Within LAK on r2SCAN geometries, a Ga atom (bonded to 4 O; 3.97 Å from the defect) at an O vacancy (charge 0; the missing O was bonded to 2 Ga and 1 Zn; nearest metals Ga at 2.1 Å, Ga at 2.4 Å, Zn at 2.6 Å, In at 3.6 Å and In at 3.6 Å) in amorphous InGaZnO4 with a low mass density of 4.75 g cm⁻³ (remark: such values missed their lab check; a learned potential made the glass) is found to have a ⁷¹Ga C_Q of 26.0 MHz.